Computed values

LuZrPd2Sb2 (P-3m1) by PBEsol (remark: without LO-TO splitting) → highest optical phonon frequency at Γ 191 1/cm
tetragonal La2Hf2O5Se2 (I4/mmm) by r2SCAN+D3(BJ) (remark: without LO-TO splitting) → highest optical phonon frequency at Γ 870 1/cm
rhombohedral Pb4SnS4Se (R-3m) by PET-MAD-S 1.6 (machine-learned potential) (remark: without LO-TO splitting) → highest optical phonon frequency at Γ 250 1/cm
tetragonal CaYPd2 (P4/mmm) by SG4 (remark: without LO-TO splitting) → highest optical phonon frequency at Γ 215 1/cm
CuAlTe2 (Pm), at 1 GPa by HSE06+D3 (remark: doubtful; without LO-TO splitting) → highest optical phonon frequency at Γ 360 1/cm
L12 Ni3Sn, +1.5% biaxial strain in the (001) plane by r²SCAN (remark: without LO-TO splitting) → highest optical phonon frequency at Γ 258 1/cm
tetragonal Mg3Pt2Au (P4/mmm), +1.5% biaxial strain in the (110) plane, other dimensions held by r²SCAN (remark: without LO-TO splitting) → highest optical phonon frequency at Γ 302 1/cm
rhombohedral CaAgSCl (R-3m) by PET-OMat-S+D3(BJ) (machine-learned potential) (remark: without LO-TO splitting) → highest optical phonon frequency at Γ 296 1/cm